Calculated properties

Calculations on Sn₂Hf₃S₈ (C2/m) with r²SCAN shifted to the HSE06 gap yield a refractive index at 589 nm (at 4° from c) of 3.60, a refractive index at 589 nm (along b) of 3.59 and a refractive index at 589 nm (nearly perpendicular to the bc plane) of 4.02.
With r²SCAN+U, we obtain for AmTiSiO5 (Cc) a mean Bader basin volume (Am) of 18.2 Å³, a mean Bader basin volume (Ti) of 7.7 Å³, a mean Bader basin volume (Si) of 2.8 Å³ and a mean Bader basin volume (O) of 13.7 Å³.
With hybrid DFT (HSE06), we obtain for EuAl3CmO7 (Cmm2) a theoretical band gap of 1.70 eV.
Calculations on LiB2PO6 (C2/c) with hybrid DFT (HSE06) yield a theoretical least direct gap of 9.26 eV and a theoretical band gap with spin-orbit coupling of 8.90 eV.
Calculations on HgTeF6 (P-31c) with DFT (r2SCAN) yield a r2SCAN gap without the coupling of 1.94 eV.
With DFT (r2SCAN), we obtain for La2YPdPt2Sn3 (Amm2) a permittivity at 633 nm (ε1) of -2.0 and a permittivity at 633 nm (ε2) of 21.
Calculations on CrBrCl2 (C2/m) with r²SCAN+U+rVV10 yield an energy above hull of 1 meV/atom and a density of 3.55 g/cm³.
Calculations on Ga₃Au₂Ba (C2/m) with DFT (r2SCAN) yield a unscreened plasma energy of free electrons of 4.14 eV, a least unscreened plasma energy over polarisations of 2.55 eV, a lowest plasmon of 11.74 eV, a plasmonic quality −ε1/ε2 at 633 nm of 0.56, a sunlight absorbed by an opaque piece of 35 % and a daylight through a 10 nm film of 29 %.
With r²SCAN+rVV10, we obtain for C₁₂H₁₈Cl₄N₄Zn (P-1) an electron mass (at 20° from [1−10]) of 5.2 m_e and an electron mass (at 22° from a) of 8.2 m_e.
Calculations on In₅Zn₂Y₄ (P2/m) with DFT (r2SCAN) yield a mean Bader charge (Y) of 1.52 e, a mean Bader charge (Zn) of -1.01 e and a mean Bader charge (In) of -0.81 e.
With DFT (r2SCAN), we obtain for PtPd₆Mo₂ (C2/m) a mean Bader charge (Mo) of 0.99 e, a mean Bader charge (Pd) of -0.23 e and a mean Bader charge (Pt) of -0.60 e.
Calculations on In₂Au₈Cu (C2/m) with DFT (r2SCAN) yield a states at the Fermi level of 0.27 per eV per atom.
Calculations on cubic Laves phase Ir₂Lu with DFT (r2SCAN) yield a states at the Fermi level of 0.55 per eV per atom.
Calculations on InYSr (P4/nmm) with DFT (r2SCAN) yield a colour CIELAB (L*) of 72, a colour CIELAB (a*) of -1, a colour CIELAB (b*) of -7 and a colour CIELAB (C*) of 7.
Calculations on Cu₂Pd₆Si (P4₂/mnm) with DFT (r2SCAN) yield an electrons per atom (filled shells, Pd 4d) of 9.4, a band centre from the Fermi level (filled shells, Pd 4d) of -2.91 eV, an electrons per atom (filled shells, Cu 3d) of 9.8, a band centre from the Fermi level (filled shells, Cu 3d) of -2.22 eV, an electrons per atom (filled shells, Si 3p) of 2.6 and a band centre from the Fermi level (filled shells, Si 3p) of -5.00 eV.
With DFT (r2SCAN), we obtain for Ga₆RuLa₂ (Fm-3m) a mean Bader charge (La) of 1.39 e, a mean Bader charge (Ru) of -0.69 e and a mean Bader charge (Ga) of -0.35 e.
With DFT (r2SCAN), we obtain for Ti5Ni7 (P-3m1) a states at the Fermi level of 0.80 per eV per atom.
Calculations on GaCo₂Ge (Fm-3m) with DFT (r2SCAN) (remark: metallic, and in good metals electrons carry most of the heat) yield a bulk over shear modulus of 3.21, a longitudinal sound speed of 5.30 km/s, a transverse sound speed of 2.49 km/s, a mean sound speed of 2.80 km/s, a Debye temperature of 366 K and a minimum lattice thermal conductivity of 1.1 W/(m K).
With DFT (r2SCAN), we obtain for Sr2Au3Ga4Bi (P-4m2) an interband ε2 (3 eV) of 13 and an interband ε2 (5 eV) of 5.2.
Calculations on ZrAuKS₃ (P2₁/m) with DFT (r2SCAN) yield a band centre from the valence band top (filled shells, S 3p) of -3.22 eV.
Calculations on WPr₂N₄ (Fddd) with DFT (r2SCAN) yield a distance to the next valence band of 0.00 eV.
With DFT (r2SCAN), we obtain for Am₂O₂Se (P-3m1) a states at the Fermi level of 0.56 per eV per atom.
Calculations on AgHgUBr6 (P-31c) with r²SCAN+rVV10 yield a net moment of 0.00 μB per atom.
With DFT (r2SCAN), we obtain for ordered RuSn₀.₅Si₀.₅ (P4/mmm) a field gradient Vzz (Ru) of 2.03 ×10²¹ V/m², a field gradient's asymmetry (Ru) of 0.00, a quadrupole coupling size (Ru) of 22.6 MHz, a highest NQR line (Ru) of 6.79 MHz, a field gradient Vzz (Sn) of -5.37 ×10²¹ V/m² and a field gradient's asymmetry (Sn) of 0.00.
With DFT (r2SCAN), we obtain for Ti(TeO3)2 (P21/c) an electron mass (at 3° from a) of 0.83 m_e, an electron mass (along b) of 1.0 m_e and an electron mass (at 3° from the normal to the ab plane) of 1.7 m_e.
With DFT (r2SCAN), we obtain for ZnNiPr (P-62m) an interband ε2 (0.5 eV) of 94, an interband ε2 (0.75 eV) of 59, an interband ε2 (1 eV) of 40, an interband ε2 (1.25 eV) of 33, an interband ε2 (1.5 eV) of 23 and an interband ε2 (2 eV) of 21.
With r²SCAN+U, we obtain for VNbSr₂O₆ (C2/m) a mean Bader basin volume (Sr) of 15.8 Å³, a mean Bader basin volume (Nb) of 8.7 Å³, a mean Bader basin volume (V) of 7.6 Å³ and a mean Bader basin volume (O) of 12.8 Å³.
Calculations on InIr₂Y₅ (I4/mcm) with DFT (r2SCAN) yield a states at the Fermi level per eV per atom of its element (Y 4d) of 0.94, a states at the Fermi level per eV per atom of its element (Ir 5d) of 0.32, a states at the Fermi level per eV per atom of its element (In 5s) of 0.016 and a states at the Fermi level per eV per atom of its element (In 5p) of 0.68.
With r²SCAN+rVV10, we obtain for RhPtTe₂ (R3m) a states at the Fermi level of 0.54 per eV per atom.
With r²SCAN+rVV10, we obtain for PH2F3 (Cmc21) a field gradient Vzz (P) of -13.6 ×10²¹ V/m², a field gradient's asymmetry (P) of 0.14, a field gradient Vzz (H) of 1.77 ×10²¹ V/m², a field gradient's asymmetry (H) of 0.03, a quadrupole coupling size (H) of 0.122 MHz and a highest NQR line (H) of 0.092 MHz.
Calculations on Pt₃NiTi (C2/m) with DFT (r2SCAN) yield an energy of formation of -0.66 eV per atom.
With r²SCAN+U+rVV10, we obtain for MnTl₃Cl₆ (P-1) an electron mass (at 8° from b) of 0.69 m_e, an electron mass (at 7° from a) of 0.93 m_e and an electron mass (normal to the ab plane) of 5.2 m_e.